{"compound": "gas-phase dissociation MnCp(CO)2(OH2)⁺ → MnCp(CO)(OH2)⁺ + CO", "method": "ωB97M-V//ωB97X-D3(BJ)", "remark": "not checked against measurements; the double hybrid and the other functionals disagree", "dissociation energy (T = 0 K) [eV]": 0.49}
{"compound": "gas-phase dissociation Fe(dmbd)(CO)3⁺ → Fe(CO)3 + dmbd⁺", "system": "dmbd: 2,3-dimethylbutadiene", "method": "ωB97M-V//ωB97X-D3(BJ)", "remark": "not checked against measurements; the double hybrid and the other functionals disagree", "dissociation energy (T = 0 K) [eV]": 3.75}